Simulation summary

## orthorhombic barium plutonium oxide BaPuO4 (space group Pbcm, orthorhombic)
r2SCAN+U results
occupation n_2p per O atom: 4.6
normalized first moment of the occupied O 2p projected density of states about the VBM: -2.69 eV

## triclinic calcium lanthanum iron oxide CaLa2FeO6 (space group P-1, triclinic)
r2SCAN+U results
occupation n_2p per O atom: 4.9
normalized first moment of the occupied O 2p projected density of states about the VBM: -2.33 eV

## trigonal Cs3As2Cl9 (space group P-3m1, trigonal)
r2SCAN+rVV10 results
occupation n_5p per Cs atom: 6.0
normalized first moment of the occupied Cs 5p projected density of states about the VBM: -6.98 eV
occupation n_4s per As atom: 1.9
normalized first moment of the occupied As 4s projected density of states about the VBM: -9.57 eV
occupation n_4p per As atom: 2.2
occupation n_3p per Cl atom: 5.5

## rhombohedral Na2Hf(OH)6 (space group R-3, rhombohedral)
r2SCAN+rVV10 results
occupation n_5d per Hf atom: 1.7
normalized first moment of the occupied Hf 5d projected density of states about the VBM: -2.99 eV
occupation n_2p per O atom: 5.1
normalized first moment of the occupied O 2p projected density of states about the VBM: -2.00 eV
occupation n_1s per H atom: 0.3
normalized first moment of the occupied H 1s projected density of states about the VBM: -4.96 eV

## LiZr2(AsO4)3 (space group R-3c)
r²SCAN results
occupation n_4d per Zr atom: 1.7
normalized first moment of the occupied Zr 4d projected density of states about the VBM: -3.36 eV
occupation n_4s per As atom: 0.5
normalized first moment of the occupied As 4s projected density of states about the VBM: -8.30 eV
occupation n_4p per As atom: 1.1
normalized first moment of the occupied As 4p projected density of states about the VBM: -4.63 eV

## tetragonal La4Bi4O3S8F (space group I-42m, tetragonal)
r2SCAN+rVV10 results
occupation n_6p per Bi atom: 2.0
occupied Bi 6p band center relative to the Fermi level: -4.56 eV
occupation n_2p per O atom: 4.7
occupied O 2p band center relative to the Fermi level: -3.89 eV
occupation n_3p per S atom: 4.6
occupied S 3p band center relative to the Fermi level: -3.53 eV

## C13H14CuN4O2S (space group P-1)
r2SCAN+rVV10 results
occupation n_3d per Cu atom: 9.3
normalized first moment of the occupied Cu 3d projected density of states about the VBM: -2.77 eV
occupation n_2p per C atom: 2.6
normalized first moment of the occupied C 2p projected density of states about the VBM: -5.56 eV
occupation n_2p per O atom: 4.7
normalized first moment of the occupied O 2p projected density of states about the VBM: -4.21 eV

## monoclinic barium scandium plutonium oxide Ba4ScPu3O12 (space group C2/m, monoclinic)
r2SCAN+U results
occupation n_5f per Pu atom: 4.8
normalized first moment of the occupied Pu 5f projected density of states about the VBM: -1.56 eV
occupation n_2p per O atom: 4.9
normalized first moment of the occupied O 2p projected density of states about the VBM: -2.74 eV

## Rb2TlMn2F7 (space group I4/mmm)
r2SCAN+U results
occupation n_3d per Mn atom: 5.2
normalized first moment of the occupied Mn 3d projected density of states about the VBM: -1.61 eV
occupation n_2p per F atom: 5.7
normalized first moment of the occupied F 2p projected density of states about the VBM: -3.88 eV

## rhombohedral Ba-Ca-Mg-Ag compound BaCa2MgAg4 (space group R-3m, rhombohedral)
r²SCAN results
occupation n_5p per Ba atom: 6.0
occupied Ba 5p band center relative to the Fermi level: -14.29 eV
occupation n_4d per Ag atom: 9.9
occupied Ag 4d band center relative to the Fermi level: -5.05 eV

## trigonal sodium scandium tin chloride NaScSnCl6 (space group P-31c, trigonal)
r2SCAN+rVV10 results
occupation n_3d per Sc atom: 1.5
occupation n_5s per Sn atom: 1.9
normalized first moment of the occupied Sn 5s projected density of states about the VBM: -4.61 eV
occupation n_5p per Sn atom: 1.2
occupation n_3p per Cl atom: 5.5
normalized first moment of the occupied Cl 3p projected density of states about the VBM: -2.63 eV

## Rb2OsBr4F2 (space group C2/m)
r2SCAN+rVV10 results
occupation n_2p per F atom: 5.5
normalized first moment of the occupied F 2p projected density of states about the VBM: -5.34 eV

## orthorhombic CaRu2CP (space group Cmcm, orthorhombic)
r²SCAN results
occupation n_4d per Ru atom: 7.4
occupied Ru 4d band center relative to the Fermi level: -3.16 eV
occupation n_2p per C atom: 3.2
occupied C 2p band center relative to the Fermi level: -4.24 eV
occupation n_3p per P atom: 3.7
occupied P 3p band center relative to the Fermi level: -4.80 eV

## orthorhombic La-Ru-Pt compound La4RuPt2 (space group Pbam, orthorhombic)
r²SCAN results
occupation n_5d per Pt atom: 9.0
occupied Pt 5d band center relative to the Fermi level: -3.34 eV

## hexagonal cesium arsenide Cs3As (space group P63cm, hexagonal)
r2SCAN+rVV10 results
occupation n_5p per Cs atom: 5.9
normalized first moment of the occupied Cs 5p projected density of states about the VBM: -10.02 eV
occupation n_4s per As atom: 1.8
normalized first moment of the occupied As 4s projected density of states about the VBM: -8.32 eV
occupation n_4p per As atom: 4.8
normalized first moment of the occupied As 4p projected density of states about the VBM: -0.38 eV

## monoclinic Cs2NpO2(SO4)2 (space group P21/c, monoclinic)
r2SCAN+U results
occupation n_5p per Cs atom: 6.0
normalized first moment of the occupied Cs 5p projected density of states about the VBM: -5.69 eV
occupation n_6d per Np atom: 1.7
normalized first moment of the occupied Np 6d projected density of states about the VBM: -3.89 eV
occupation n_5f per Np atom: 3.7
normalized first moment of the occupied Np 5f projected density of states about the VBM: -1.58 eV